| crystal | symmetry | method | result |
|---|---|---|---|
| BaSrS2 | P63/mmc | r2SCAN+rVV10 | valence-band hole effective mass within the ab plane 1.4 m_e; m*<sub>h</sub>,∥c 0.32 m_e |
| Zr<sub>2</sub>CoNi<sub>6</sub> | #12 | DFT (r2SCAN) | single-crystal elastic constant C46 16.9 GPa |